BaSr3Si8 (P-3m1) by WC (remark: doubtful: it includes the strain energy of another functional's geometry) → E_mix (ref. BaSi2 and SrSi2, both P-3m1) 2.637 meV atom⁻¹
ordered Ba0.75Sr0.25Si2 (P-3m1, No. 164) by HSE (remark: doubtful: it includes the strain energy of another functional's geometry) → E_mix (ref. BaSi2 and SrSi2, both P-3m1) 2.863 meV atom⁻¹